bare (0001) face of ruthenium, reaction Ta(NtBu)(NMe2)3 → Ta(NtBu)(NMe2)2* + NMe2* (Ta(NtBu)(NMe2)3 = (tert-butylimido)tris(dimethylamido)tantalum) at a full inhibitor layer of aniline (bound by aniline → C6H6N* + ½ H2; 1.9 per nm²), 1.57 nm² supercell, gas pressure 10 Pa by transition-state theory on rev-vdW-DF2//r2SCAN+rVV10 (remark: not checked against measurements; from a constrained structure, not a true saddle; with estimated vibrations) -> log10 of the rate constant of the reaction from the adsorbed state in s⁻¹ (250 °C) -3.5
tetragonal (P42/nmc) ZrO$_{2}$ with uncompensated O vacancies on 1.56% of the O sites, unstrained Zr$_{32}$O$_{63}$ supercell by r2SCAN+rVV10 -> density 6.080 g/cm³, effective polar phonon frequency 211 cm-1